GGA-PBEsol gives AlGaPt2Sr (space group I-4m2, no. 119) a resistivity ρ at 300 K of 12.0 μΩ cm.
rVV10 gives Ga2In2S3Se (space group R3m, no. 160) ((0001) in-plane biaxial strain of +1%) a V/N of 26.1 Å^3/atom.
r²SCAN gives ZnNa2GeSeS3 (space group Cm, no. 8) (in the unit cell of Na2ZnSnSeS3) a wavenumber of the lowest-lying optical phonon at the Brillouin zone centre (negative if imaginary) of 73.81 cm^-1, a mean electronic dielectric constant ε∞ of 4.346 and a zero-frequency electronic refractive index (directional average) of 2.085.
r²SCAN predicts that Rh2IrSb (space group I4/mmm) has a wavenumber of the lowest-lying optical phonon at the Brillouin zone centre (negative if imaginary) of 84.48 cm^-1.
PET-OMat-S (machine-learned potential) gives TaHfCSb (space group P63mc, no. 186) (remark: without LO-TO splitting) an ω_max(Γ) of 574 cm^-1.
r²SCAN gives Pb4CdSSe4 (space group I-4m2, no. 119) a wavenumber of the lowest-lying optical phonon at the Brillouin zone centre (negative if imaginary) of -39.38 cm^-1.
r²SCAN gives L12 CuAu3 ((110) in-plane biaxial strain of +1%) (remark: without LO-TO splitting) an ω_max(Γ) of 159 cm^-1.
r²SCAN gives WKCs2F6 (space group Fm-3m, no. 225) a calculated bandgap of 0.00 eV.
optB88-vdW predicts that CdTlNaS2 (space group C2/m, no. 12) has a ΔEf of -0.93 eV per atom.
r²SCAN predicts that MgP2 (space group I4122, no. 98) has a K0 of 50 GPa.
HSE12s gives CrRbSe2 (space group R3m, no. 160) a maximum spin magnetic moment on a single atom of 3.280 μ_B.
r²SCAN predicts that SnCoSi (space group F-43m, no. 216) has a density of states within about 0.4 eV of the Fermi energy of 0.422 states/eV per atom, a frequency of the highest optical mode at Γ in the computed cell of 280.4 cm^-1 and an energy relative to the composition-weighted average of CoSi2 and CoSn2 in their Fm-3m forms of 190.2 meV/atom.
AK13 gives PbB2SiO6 (space group R-3) a mean electronic dielectric constant ε∞ of 3.403, a zero-frequency electronic refractive index (directional average) of 1.845 and an optical anisotropy Δn (ne − no) of -0.058.
r²SCAN gives CaHN (space group I4mm, no. 107) a ΔEf of -0.88 eV per atom.
GFN1-xTB (tight binding) gives MoTi3C4 (space group R-3m, no. 166) a polycrystalline shear modulus in the Voigt-Reuss-Hill approximation of 124.3 GPa, a modulus of elasticity (Hill average) of 315.9 GPa, a stiffness matrix element C11 of 406.8 GPa, a stiffness matrix element C12 of 148.5 GPa, a stiffness matrix element C13 of 150.0 GPa and a stiffness matrix element C33 of 358.9 GPa.
PET-OMat-S (machine-learned potential) gives Pt2Ir2Ca4C3N (space group Fmmm, no. 69) (remark: without LO-TO splitting) an ω_max(Γ) of 966 cm^-1.